[Ga(C2H8N2)(OH)(H2O)3]²⁺ in aqueous solution, octahedral, singlet, ligand bound by 2 amine N; ligand, in any protonation state: ethylenediamine
functional: ωB97M-V/SMD//B3LYP-D4 with no outer waters
IAO partial charge of Ga: 1.29 e
intrinsic atomic orbital charge on the ethylenediamine ligand: 0.62 e
⟨q_IAO⟩ of the H₂O ligands: 0.21 e
IAO partial charge of the OH ligand: -0.55 e
IAO partial charge of the most positively charged hydrogen atom: 0.444 e

[Ga(C2O4)2(H2O)2]⁻(aq), octahedral, singlet, ligand bound by 4 carboxyl O; ligand, in any protonation state: oxalate
functional: ωB97M-V/SMD//B3LYP-D4 with no outer waters
IAO partial charge of Ga: 1.34 e
mean intrinsic atomic orbital charge per oxalate ligand: -1.39 e
⟨q_IAO⟩ of the H₂O ligands: 0.22 e
IAO partial charge of the most positively charged hydrogen atom: 0.448 e

aqueous [Ga(C2H3O2)(H2O)5]²⁺, octahedral, singlet, ligand bound by 1 carboxyl O; ligand, in any protonation state: acetate
functional: ωB97M-V/SMD//B3LYP-D4 with no outer waters
IAO partial charge of Ga: 1.39 e
intrinsic atomic orbital charge on the acetate ligand: -0.51 e
⟨q_IAO⟩ of the H₂O ligands: 0.22 e
IAO partial charge of the most positively charged hydrogen atom: 0.455 e

aqueous [GaF3(OH)(H2O)2]⁻, octahedral, singlet
functional: ωB97M-V/SMD//B3LYP-D4 with no outer waters
IAO partial charge of Ga: 1.36 e
mean partial charge per fluorine ligand in the intrinsic atomic orbital basis: -0.69 e
IAO partial charge of the OH ligand: -0.61 e
⟨q_IAO⟩ of the H₂O ligands: 0.16 e
IAO partial charge of the most positively charged hydrogen atom: 0.431 e